First-principles data

LiAsBr4 [#15] by r2SCAN+rVV10 => atomic volume 27 Å^3/atom